Calculated properties

Q: What does transition-state theory on RPBE with r²SCAN+rVV10's prefactor give for a single Mg atom adsorbed on Au(100) (remark: the same calculation in r2SCAN+rVV10 missed its lab check on barriers)?
A: The rate per path of hopping in the easiest direction (25 °C) is 110 s⁻¹, the rate per path of hopping in the easiest direction (100 °C) is 16000 s⁻¹, the rate per path of hopping in the easiest direction (250 °C) is 4.5e+06 s⁻¹ and the rate per path of hopping in the easiest direction (400 °C) is 1e+08 s⁻¹.